## amorphous ternary oxide containing indium and zinc in a mole ratio of 2 to 1, Zn atom (bonded to 4 O at 1.93 to 2.02 Å), quenched sample no. 8, free of defects
HSE06 on r²SCAN geometries results
remark: such values missed their lab check; a learned potential made the glass
⁶⁷Zn NQCC (C_Q): 15.5 MHz

## rutile tin dioxide, N-F pair (NO–FO), charge 0, C2v symmetry, local vibrational mode: the highest of 3
r2SCAN results
remark: may lie within the host's longitudinal optical band
fraction of the mode's kinetic energy localized on the defect's N atom: 0.82
angle between the c axis and the displacement of the defect N atom: 89 degrees

## otherwise H-covered Ge(001)-2×1, reaction SbH3(g) → SbH2* + H* (dissociative adsorption; SbH2 goes to the Sn atom and H to the Ge atom) at the two atoms of one dimer (bare Ge and bare Sn), 2.56 nm² cell
HSE06-D3(BJ)//r²SCAN+rVV10 results
remark: not checked against measurements; one fragment hasn't reached its own site; other bonds change too
E_rxn (product vs. separated reactants): -1.81 eV

## periodic bulk crystal of SnF4 (I4/mmm), etch reaction SnF4(s) + 4 Htfac(g) → Sn(tfac)4(g) + 4 HF(g) (tfac = trifluoroacetylacetonate)
RPBE//r²SCAN+rVV10 results
remark: only r2SCAN+rVV10 has a lab check's verdict
overall reaction energy, normalized per atom removed: 2.10 eV

## Cl diffusion along the coincidence interface of Cu(111) with Al-terminated wurtzite AlN(0001), matched at 13:9 surface cells, rotated by 13.9°, AlN strained by -2.2% and -2.2%
r2SCAN results
remark: this method missed its lab check; an idealized interface; may depend on the cell's width
Q along [-101] (formation + migration): 1.86 eV
Q along [1-21] (formation + migration): 1.86 eV
activation energy difference relative to bulk diffusion, along the easiest direction: 0.41 eV
lowest grain-boundary diffusion activation energy relative to bulk, including the segregation energy: -1.46 eV

## a single Ta adatom on bare ZrN(100)
RPBE results
remark: the same calculation in r2SCAN+rVV10 missed its lab check on barriers; the program warned about an electronic state
minimum activation energy for surface diffusion by hopping: 1.025 eV

## interstitial H near the interface of SiO2 on the polar faces of Al0.25Ga0.75N, 0.0 Å into the amorphous SiO2 from interface 2, the N face, (000-1), of Al0.25Ga0.75N against SiO2, bonded to 1 O at charge +1, bonded to 1 N at charge -1
r2SCAN results
remark: one site in one model; a metastable level in HSE06; the H stays a proton, with its electrons on the stack's own atoms; the same calculation in HSE06 missed its lab check
trap energy E_T − E_V for the 0/-1 transition, with respect to the Al0.25Ga0.75N valence band: 2.48 eV

## reaction Cu(acac)2(g) + Zn(C2H5)2(g) → Cu(s) + Zn(g) + Hacac(g) + CH3C(CH2)OH(g) + CH2CO(g) + 2 C2H4(g), Hacac: acetylacetone (enol), acac: acetylacetonate
r²SCAN+rVV10//rev-vdW-DF2 results
remark: this method missed its lab check, putting depositions too far uphill
reaction energy (electronic): 3.65 eV
Gibbs free energy of reaction at 200 °C and 1 bar partial pressure of each gas: 0.61 eV
Gibbs free energy of reaction at 300 °C and 1 bar partial pressure of each gas: 0.03 eV
Gibbs free energy of reaction at 400 °C and 1 bar partial pressure of each gas: -0.54 eV

## a bilayer of BiTeCl (Te-Bi-Cl from the bottom) in AbC AbC stacking, sites lettered from the bottom, anions in capitals
r²SCAN+rVV10 results
remark: not checked against measurements
calculated bandgap: 1.20 eV

## trinickel silicide (Ni3Si) (Pm-3m), interstitial S (S_i) diffusion
r²SCAN + harmonic transition-state theory results
remark: not checked against measurements; the small cell strains the interstitial, raising its energy; the small cell strains the saddle, raising its energy; one hop wasn't confirmed by a DFT saddle, so a barrier may be higher; most of the impurity would be trapped at vacancies, so a measured diffusivity would be lower
log10 of the diffusion coefficient in m²/s at 100 °C: -13.2
log10 of the diffusion coefficient in m²/s at 400 °C: -10.3
log10 of the diffusion coefficient in m²/s at 800 °C: -9.1
diffusion activation energy Q (from the slope of the Arrhenius plot at 400 °C): 0.45 eV
log₁₀ of the diffusivity prefactor in m²/s at 400 °C: -6.9

## tungsten (W) (Pm-3n), substitutional Ir impurity (IrW), lowest-energy inequivalent site
RPBE on r²SCAN geometries results
remark: not checked against measurements
dissolution energy of Ir, referenced to bulk Ir: -0.49 eV

## Ni(111) (clean surface), ordered monolayer of the alkyne C20H38 (R-C≡CH → RCC* + ½ H2, R = octadecyl), Γ = 3.85 molecules nm⁻², 1/cell
optB88-vdW on rev-vdW-DF2 geometries results
remark: this kind of calculation missed its lab check; such changes were mostly too negative; noisy by about 0.05 eV
Φ_coated − Φ_uncoated: -1.35 eV

## theta-alumina, vacancy-Hf pair (VAl–HfAl), charge 0, spin 1, on the Al site with 4 O at a mean 1.77 Å and the Al site with 4 O at a mean 1.77 Å, about Cs symmetry, nucleus: Al with 4 O at 1.74 to 1.79 Å, 1.79 Å from the atom with the most spin, mean of 2 alike
HSE06 results
remark: the ground state is unsure; the isotropic part lacks core polarization
smallest-magnitude principal value of the ²⁷Al hyperfine tensor: -12.5 MHz
intermediate-magnitude principal value of the ²⁷Al hyperfine tensor: -14.0 MHz
²⁷Al principal hyperfine constant A_ii (largest in magnitude): -14.4 MHz

## V_O filled by one H in amorphous In-Si-O, In:Si = 5:1, H bound to a pair of In atoms at distances of 1.84 and 1.90 Å, q = +1, no O closer to H than the one at 2.69 Å
r2SCAN results
remark: a learned potential made the glass; this method's wavenumbers just missed their lab check
top harmonic frequency among the H vibrations: 1485 cm-1
Bader charge of H: -0.41 e

## iridium (Ir) (Fm-3m), Ru randomly substituted for Ir, 12.0 defects per 100 lattice sites
PBEsol results
typical Ru–Ru NN distance: 2.68 Å
typical nearest-neighbor distance from Ru to Ir: 2.68 Å
typical Ir–Ir NN distance: 2.69 Å

## clean bixbyite Y2O3(111) surface, etch step SOCl2(g) → Cl (on 3 Y) + SOCl (on 1 O and 1 Y) (SOCl2 breaking its S-Cl bond), periodic slab with a lateral area of 1.94 nm²
r²SCAN+rVV10 results
remark: not checked against measurements; no saddle was found; the barrier from the intact adsorbed state is unknown
E_act (measured from the beginning of the reaction pathway): 0.00 eV

## Ge(111), with one H on each top Ge atom, etch step (*Ge)SiBr3 + HCl(g) → *GeH + SiBr3Cl(g) (HCl breaking the last Si-Ge back bond), 1.25 nm² cell
HSE06-D3(BJ)//r²SCAN+rVV10 results
remark: not checked against measurements
adsorption energy ΔE_ads of the unreacted species (more negative = more strongly bound): -0.26 eV
reaction energy ΔE_r (free reactants → free products): 0.14 eV
energy of reaction from infinitely separated reactants to surface-bound products prior to desorption: -0.36 eV
desorption energy of the gas-phase product: 0.50 eV

## gas-phase ligand exchange MoCp2Cl2 + Al(CH3)3 → Mo(CH3)Cp2Cl + Al(CH3)2Cl
PBE0-D3(BJ)//ωB97X-D3(BJ) results
remark: not checked against measurements; spin-contaminated; a far lower saddle may exist
enthalpy of activation at 298 K (singlet pathway, from separated reactants): 23.6 kJ mol⁻¹

## AlAs (F-43m) with O on 3.12% of the As sites (6.8×10²⁰ cm⁻³), periodic array of neutral dopants, at the undoped r2SCAN lattice, site symmetry 3m, no spin-orbit coupling
LAK on r²SCAN geometries results
remark: not checked against measurements
calculated mean height above the valence band edge of the majority-spin impurity band in the forbidden gap: 1.01 eV
calculated in-gap impurity band minimum above the VBM (majority spin): 0.82 eV
calculated in-gap IB maximum, E_max − E_v (majority spin): 1.07 eV
majority-spin in-gap impurity band (IB) filling factor: 100 %
percentage oxygen character of the dopant-induced in-gap band in the majority spin channel: 12 %
weight of the majority-spin in-gap impurity band on the neighbors of O: 37 %

## aqueous Al–P oxidation reaction between H2O2 and the Al(OH)2(H2O)–PH2 molecular cluster model of AlP, pathway other than the lowest located, oxidation via two or more elementary steps, 3 additional waters treated explicitly, 1 molar etchant
DLPNO-CCSD(T)/CBS//B3LYP-D4 plus ωB97M-V/SMD solvation results
remark: this method missed its lab check; the metal has fewer neighbors than in many solids, so may react far more easily than its film; the metal may hold too few waters; ωB97M-V's barriers on metals are below measured ones
effective activation Gibbs energy at 25 °C (maximum rise above the lowest preceding minimum, reactants included): 60.3 kJ mol⁻¹

## interstitial O atom in the vicinity of the a-Al2O3/a-SiO2 interface, 0.9 Å inside a-Al2O3 from interface 2, Al coordination number 4 (q = +2) and 4 (q = -2)
HISS results
remark: one site in one model; the glass itself may hold the carrier; the defect moves or rebonds away from this site; an unsure charge correction; the same calculation in HSE06 missed its lab check
+2/0 CTL referenced to the VBM of amorphous Al2O3: 0.94 eV

## thermal ALD of TiN on N/Ti-terminated TiN(100) from Ti(N(CH3)2)3Cp, then H2, then NH3, doses: 10 Pa for 2 s then 100 Pa for 10 s then 100 Pa for 10 s, with 5 s purges
a mean-field microkinetic model on rev-vdW-DF2 (worse than guessing on published processes) results
remark: this model missed its lab check; the model lacks some of a nitride's states, so a lack of growth may be false; growth from the precursor alone may be false; the model has no sink for the precursor's carbon, so any that stays limits growth; no sign that the precursor is stable; the precursor may go on decomposing, so the real window may end far lower; the film may be impure
ALD window upper limit (scan range 50–400 °C): 375 °C

## In diffusion along the Ir(111)/O-terminated α-quartz SiO2(0001) coincidence interface, 13:4 coincidence cell, rotation angle 13.9°, SiO2 strained by -0.4% and -0.4%
r2SCAN results
remark: this method missed its lab check; an idealized interface; metastable, as the host can rebuild around the defect; may depend on the cell's width
Q along [-101] (formation + migration): 1.72 eV
Q along [1-21] (formation + migration): 1.72 eV
activation energy difference relative to bulk diffusion, along the easiest direction: -2.22 eV
lowest grain-boundary diffusion activation energy relative to bulk, including the segregation energy: -4.21 eV

## inverse spinel zinc orthostannate (P4122), substitutional Ba on the Sn site (BaSn), each chemical potential set to the energy per atom of the pure element
r²SCAN with HSE06 band edges results
remark: not converged with the cell's size; not checked against measurements
formation energy for E_F in the middle of the band gap: 3.62 eV
q minimizing the formation energy E_f(q) at E_F = E_g/2 above the VBM: -1 e

## C (Fd-3m), Ag on C's site, charge 0, spin 3/2, about Td symmetry, nucleus: C with 4 C at 1.52 to 1.55 Å, 3.93 Å from the atom with the most spin, mean of 12 alike
HSE06 results
isotropic HFCC for ¹³C: 11.5 MHz
¹³C anisotropic hyperfine parameter b (A∥ = a + 2b): 1.47 MHz
atomic spin population (Voronoi partitioning): 0.033 electrons
PAW-sphere s spin population of the atom: 0.005 electrons
p contribution to the site's PAW-sphere spin magnetisation: 0.020 electrons

## non-crystalline HfO2 carrying 6.7 fluorine atoms per nm² of surface, surface Hf atom (bonded to 5 O and F, and to O of the adsorbate; 3.4 Å below the adsorbate-free surface's top heavy atom) beside intact adsorbed MoO2Cl2, coverage = 0.84/nm2
r²SCAN ΔSCF on r²SCAN+rVV10 geometries results
remark: its lab check passed, but had no case like this; one small patch, and a learned potential made the glass; the surface is metastable, as it has a lower form; its calibration, in a metal, may not carry over; at best metastable, as a reacted form is lower; less sure for a transition metal in a compound
Hf 4f7/2 binding energy (referenced to the vacuum level of the adsorbate-free surface, calibrated to one measured line): 22.38 eV

## HfZrO4 (Pc), Ta on Hf's site next to interstitial H, net spin 1 μB at charge +1 and 0 μB at charge 0, in a metastable form at charge +1
DD-r²SCAN results
remark: one charge is never the lowest (negative U); a lower electronic state was found; one vibration describes it poorly; such barriers missed their lab check, and real ones can be far lower
E_b,n (classical, CC diagram, q = +1 before capture): 0.06 eV
non-radiative electron-capture barrier by Marcus theory, starting from charge state +1: 0.00 eV

## clean m-ZrO2(001), C atom (in C3H9Si; bonded to 3 H and Si; one of 3 alike) of reacted SiMe3Cl (split into C3H9Si (on O) and Cl (on Zr)), coverage = 0.93/nm2
HSE06 ΔSCF on r²SCAN+rVV10 geometries results
remark: not checked against measurements; the surface is metastable, as it has a lower form; other products may be lower
ΔBE(C 1s) vs. C bonded to 3 H and 1 Si in Me3SiCl(g): -0.90 eV

## Y/H co-doped o-HfO2 (nonpolar Pbcn, Y on 3.12% of cation sites, H on 1.56% of anion sites), relaxed lattice parameters and positions (zero stress), one Hf31YO63H SQS, no configurational averaging
LDA results
remark: not checked against measurements
shortest cell edge in the pseudocubic setting: 4.906 Å
length of the middle pseudocubic axis: 5.143 Å
largest pseudocubic lattice parameter: 5.620 Å

## Hf on Ta's site in amorphous Ta75Si25, mean over sites
RPBE on r²SCAN geometries results
remark: not checked against measurements; a learned potential made the glass; only 2 sites gave a value; sites were chosen for an easy hop of the host's atom
E_b(solute–V_Ta), neighbouring pair, positive for attraction: 0.26 eV
jump barrier into an adjacent tantalum vacancy: 0.36 eV
vacancy-hop activation energy relative to Ta self-diffusion (migration barrier difference minus binding energy): -0.56 eV

## InP(110) surface without adsorbates, reaction Ti(NMe2)4 → Ti(NMe2)3* + NMe2* (dissociative adsorption), 1.47 nm² slab cell
r²SCAN+rVV10 results
remark: the saddle covers only a later part of the step; the saddle may be that of another motion
Bader atomic charge Q(In) of the reacting atom in the transition-state structure: 1.11 e
Bader atomic charge Q(P) of the reacting atom in the transition-state structure: -1.09 e
Bader atomic charge Q(Ti) of the reacting atom in the transition-state structure: 1.99 e
Bader atomic charge Q(N) of the reacting atom in the transition-state structure: -1.17 e

## excess Y atom in non-crystalline Ta40W35Si25, relaxation started from the biggest holes in the network, averaged over sites
r2SCAN results
remark: this method missed its lab check; a learned potential made the glass; some hops end in hardly any well; single hops understate the barrier to diffusion
E_m of the easiest single hop: 2.48 eV
insertion energy at the transition state of the easiest hop, with respect to bulk Y: 5.16 eV